Q: What does r2SCAN+rVV10 give for F-43m AlP(100) with a Pnma BaCO<sub>3</sub>(101) overlayer?
A: The work of interfacial separation is 1.07 J/m2, the d<sub>min</sub> (film–substrate) is 1.83 Å and the interface dipole barrier is -2.81 eV.

Task: estimate the r2SCAN+rVV10 with HSE06 band edges result for a Pmc2<sub>1</sub> ScAlN<sub>2</sub>(010) [wurtzite (10-10)]/P-42<sub>1</sub>m AgYTe<sub>2</sub>(100) stack, fit 3.
Answer: band offset VBM(film) − VBM(substrate) -1.36 eV and band offset CBM(film) − CBM(substrate) 1.41 eV

Q: What does r²SCAN give for the Hf<sub>3</sub>Zr–amorphous Al<sub>2</sub>O<sub>3</sub> interface (remark: a learned potential made the glass; this method failed a lab check: effective work function on HfO₂)?
A: The effective work function is 3.60 eV.

Q: What does r2SCAN+rVV10 give for P4/nmm Ta<sub>2</sub>Se(001) with a Pm-3m FeNi<sub>3</sub>(100) overlayer?
A: The work of interfacial separation is 1.64 J/m2, the d<sub>min</sub> (film–substrate) is 2.41 Å and the ΔΦ (film relative to the substrate) is 1.20 eV.